Simulation summary

When La2Pd4Si4ON (space group P4/mmm) is calculated with MACE-MPA-0 (machine-learned potential), the Voigt–Reuss–Hill shear modulus is 35.66 GPa, the modulus of elasticity (Hill average) is 98.22 GPa, the elastic stiffness constant C11 is 155.1 GPa, the elastic stiffness constant C12 is 104.3 GPa, the elastic stiffness constant C13 is 120.6 GPa and the elastic stiffness constant C33 is 234.9 GPa.

When tetragonal Hf₂MnIr₂NiAl₂ (space group P4̄m2, tetragonal) is calculated with PET-OMat-S (machine-learned potential), the Voigt–Reuss–Hill shear modulus is 72.07 GPa, the modulus of elasticity (Hill average) is 191.1 GPa, the elastic stiffness constant C11 is 287.7 GPa, the elastic stiffness constant C12 is 118.3 GPa, the elastic stiffness constant C13 is 143.7 GPa and the elastic stiffness constant C33 is 260.8 GPa.

When tetragonal Pd₈CuAg (space group P4/m, tetragonal) is calculated with EAM (force field), the Voigt–Reuss–Hill shear modulus is 46.96 GPa, the modulus of elasticity (Hill average) is 129.6 GPa, the elastic stiffness constant C11 is 229.4 GPa, the elastic stiffness constant C12 is 146.9 GPa, the elastic stiffness constant C13 is 163.1 GPa and the elastic stiffness constant C33 is 215.6 GPa.

When monoclinic Cu₂CdSiSSe₃ (space group Cm, monoclinic) is calculated with PBEsol, the Voigt–Reuss–Hill shear modulus is 26.33 GPa, the modulus of elasticity (Hill average) is 70.53 GPa, the Hill-averaged Poisson ratio is 0.339, the longitudinal acoustic velocity (polycrystalline average) is 4.529 km/s and the isotropic aggregate V_S is 2.235 km/s.

We ran MACE-MPA-0 (machine-learned potential) on ReNi4Pd2Zn (space group P-4m2) and found that its Voigt–Reuss–Hill shear modulus is 82.77 GPa, its modulus of elasticity (Hill average) is 216.3 GPa, its elastic stiffness constant C11 is 278.0 GPa, its elastic stiffness constant C12 is 160.9 GPa, its elastic stiffness constant C13 is 145.0 GPa and its elastic stiffness constant C33 is 233.0 GPa.

When SbFeO3 (space group Pnma) is calculated with PET-OMat-S (machine-learned potential) (remark: not the ground state), the Voigt–Reuss–Hill shear modulus is 64.80 GPa, the modulus of elasticity (Hill average) is 168.4 GPa, the Hill-averaged Poisson ratio is 0.299, the longitudinal acoustic velocity (polycrystalline average) is 6.040 km/s, the isotropic aggregate V_S is 3.232 km/s and the Debye temperature derived from elastic moduli is 468.4 K.

When trigonal ZrCo₂As₂ (space group P3̄m1, trigonal) is calculated with MACE-MPA-0 (machine-learned potential), the Voigt–Reuss–Hill shear modulus is 54.19 GPa, the modulus of elasticity (Hill average) is 143.4 GPa, the elastic stiffness constant C11 is 218.9 GPa, the elastic stiffness constant C12 is 114.6 GPa, the elastic stiffness constant C13 is 91.01 GPa and the elastic stiffness constant C33 is 193.8 GPa.

We ran PBEsol on cotunnite-type cadmium difluoride and found that its Voigt–Reuss–Hill shear modulus is 26.44 GPa, its modulus of elasticity (Hill average) is 71.93 GPa, its Hill-averaged Poisson ratio is 0.360, its longitudinal acoustic velocity (polycrystalline average) is 4.187 km/s, its isotropic aggregate V_S is 1.958 km/s and its Debye temperature derived from elastic moduli is 286.1 K. When CdF2 (CaF2 type, Fm-3m) is measured, the Debye temperature is 317 K (298 K, diffraction, X-ray Debye-Waller factors). When CdF2 (Fm-3m) is measured, the shear modulus is 33 GPa. When CdF2 (fluorite, Fm-3m) is measured, the Poisson's ratio is 0.358 (295 K, Hill average of single-crystal constants, ultrasonic pulse), the longitudinal speed of sound is 4.829 km/s (295 K, Hill average of single-crystal constants, ultrasonic pulse) and the transverse speed of sound is 2.274 km/s (295 K, Hill average of single-crystal constants, ultrasonic pulse).

We ran rVV10 on As2SeTe2 (space group R-3m) and found that its Voigt–Reuss–Hill shear modulus is 22.77 GPa, its modulus of elasticity (Hill average) is 56.84 GPa, its elastic stiffness constant C11 is 93.21 GPa, its elastic stiffness constant C12 is 21.20 GPa and its elastic stiffness constant C13 is 23.15 GPa.

When monoclinic Bi₂YS₄Cl (space group C2/m, monoclinic) is calculated with PET-OMAD-S (machine-learned potential), the Voigt–Reuss–Hill shear modulus is 28.49 GPa, the modulus of elasticity (Hill average) is 72.34 GPa, the Hill-averaged Poisson ratio is 0.269, the longitudinal acoustic velocity (polycrystalline average) is 3.905 km/s, the isotropic aggregate V_S is 2.194 km/s and the Debye temperature derived from elastic moduli is 253.7 K.

We ran PBEsol on monoclinic Na₂MnF₆ (space group C2/m, monoclinic) (in the Ag₂MnF₆ lattice) and found that its Voigt–Reuss–Hill shear modulus is 14.61 GPa, its modulus of elasticity (Hill average) is 37.09 GPa, its largest local magnetic moment (spin contribution) is 2.504 Bohr magnetons, its Hill-averaged Poisson ratio is 0.270, its longitudinal acoustic velocity (polycrystalline average) is 3.967 km/s and its isotropic aggregate V_S is 2.228 km/s.

When Pb4SnSe3Te2 (space group R-3m) is calculated with PET-OMat-S (machine-learned potential), the Voigt–Reuss–Hill shear modulus is 22.07 GPa, the modulus of elasticity (Hill average) is 56.70 GPa, the elastic stiffness constant C11 is 71.57 GPa, the elastic stiffness constant C12 is 26.36 GPa, the elastic stiffness constant C13 is 34.41 GPa and the elastic stiffness constant C33 is 61.43 GPa.

When cubic CoPt₇ (space group Fm3̄m, cubic) is calculated with MEAM (force field), the Voigt–Reuss–Hill shear modulus is 69.89 GPa, the modulus of elasticity (Hill average) is 192.9 GPa, the elastic stiffness constant C11 is 333.6 GPa, the elastic stiffness constant C12 is 236.5 GPa, the elastic stiffness constant C44 is 89.23 GPa and the Hill-averaged Poisson ratio is 0.380.

We ran PET-OMAD-S (machine-learned potential) on tetragonal Ti₄P₅ (space group I4/m, tetragonal) and found that its Voigt–Reuss–Hill shear modulus is 56.49 GPa, its modulus of elasticity (Hill average) is 138.8 GPa, its elastic stiffness constant C11 is 181.4 GPa, its elastic stiffness constant C12 is 32.58 GPa, its elastic stiffness constant C13 is 16.64 GPa and its elastic stiffness constant C33 is 281.0 GPa.

We ran PET-OMat-S (machine-learned potential) on cubic NpN₂ (space group Fm3̄m, cubic) and found that its Voigt–Reuss–Hill shear modulus is 83.21 GPa, its modulus of elasticity (Hill average) is 222.5 GPa, its elastic stiffness constant C11 is 421.7 GPa, its elastic stiffness constant C12 is 131.1 GPa, its elastic stiffness constant C44 is 56.26 GPa and its Hill-averaged Poisson ratio is 0.337.

We ran PET-OMAD-S (machine-learned potential) on Al2In6P2Sb5As (space group Cm) and found that its Voigt–Reuss–Hill shear modulus is 22.65 GPa, its modulus of elasticity (Hill average) is 58.94 GPa, its Hill-averaged Poisson ratio is 0.301, its Vickers hardness (empirical model) is 3.420 GPa, its longitudinal acoustic velocity (polycrystalline average) is 3.920 km/s and its isotropic aggregate V_S is 2.091 km/s.

We ran GFN1-xTB (tight binding) on monoclinic InGa₄As₅ (space group Cm, monoclinic) and found that its Voigt–Reuss–Hill shear modulus is 26.60 GPa, its modulus of elasticity (Hill average) is 69.38 GPa, its Hill-averaged Poisson ratio is 0.304, its Vickers hardness (empirical model) is 4.017 GPa, its longitudinal acoustic velocity (polycrystalline average) is 4.234 km/s and its isotropic aggregate V_S is 2.246 km/s.

When rhombohedral CuGeBiSe (space group R3m, rhombohedral) is calculated with MACE-MPA-0 (machine-learned potential), the Voigt–Reuss–Hill shear modulus is 14.76 GPa, the modulus of elasticity (Hill average) is 40.07 GPa, the elastic stiffness constant C11 is 74.05 GPa, the elastic stiffness constant C12 is 36.93 GPa, the elastic stiffness constant C13 is 30.19 GPa and the elastic stiffness constant C33 is 78.36 GPa.

We ran SevenNet-0 (machine-learned potential) on monoclinic Tl₂Cu₂HfSe₄ (space group C2/m, monoclinic) and found that its Voigt–Reuss–Hill shear modulus is 7.81 GPa, its modulus of elasticity (Hill average) is 20.71 GPa, its Hill-averaged Poisson ratio is 0.326, its longitudinal acoustic velocity (polycrystalline average) is 1.951 km/s, its isotropic aggregate V_S is 0.993 km/s and its Debye temperature derived from elastic moduli is 114.9 K.

We ran SevenNet-0+D3(BJ) (machine-learned potential) on tetragonal Ba₅Bi₂OSe (space group P4/mmm, tetragonal) and found that its Voigt–Reuss–Hill shear modulus is 12.86 GPa, its modulus of elasticity (Hill average) is 33.86 GPa, its elastic stiffness constant C11 is 53.82 GPa, its elastic stiffness constant C12 is 23.04 GPa, its elastic stiffness constant C13 is 18.83 GPa and its elastic stiffness constant C33 is 48.63 GPa.

We ran SevenNet-0 (machine-learned potential) on Rb4AuH3 (space group Fmmm) and found that its Voigt–Reuss–Hill shear modulus is 5.31 GPa, its modulus of elasticity (Hill average) is 13.42 GPa, its Hill-averaged Poisson ratio is 0.264, its longitudinal acoustic velocity (polycrystalline average) is 2.234 km/s, its isotropic aggregate V_S is 1.265 km/s and its Debye temperature derived from elastic moduli is 129.4 K.

We ran MACE-MPA-0 (machine-learned potential) on monoclinic Cu₃AgO₄ (space group P2, monoclinic) and found that its Voigt–Reuss–Hill shear modulus is 18.73 GPa, its modulus of elasticity (Hill average) is 53.34 GPa, its highest phonon frequency at q = 0 for the cell used in the calculation is 497.7 cm⁻¹, its E − E(Fmmm ordering) is 18.29 meV per atom, its Hill-averaged Poisson ratio is 0.424 and its longitudinal acoustic velocity (polycrystalline average) is 4.756 km/s.

We ran SevenNet-l3i5 (machine-learned potential) on rhombohedral Mg₂AlVO₆ (space group R3, rhombohedral) and found that its Voigt–Reuss–Hill shear modulus is 71.34 GPa, its modulus of elasticity (Hill average) is 185.3 GPa, its elastic stiffness constant C11 is 283.1 GPa, its elastic stiffness constant C12 is 124.4 GPa, its elastic stiffness constant C13 is 83.61 GPa and its elastic stiffness constant C33 is 244.5 GPa.

We ran PET-MAD-S 1.6 (machine-learned potential) on tetragonal La₂Pt₄InSi₃ (space group P4̄m2, tetragonal) and found that its Voigt–Reuss–Hill shear modulus is 33.49 GPa, its modulus of elasticity (Hill average) is 91.93 GPa, its elastic stiffness constant C11 is 170.0 GPa, its elastic stiffness constant C12 is 74.75 GPa, its elastic stiffness constant C13 is 111.0 GPa and its elastic stiffness constant C33 is 153.0 GPa.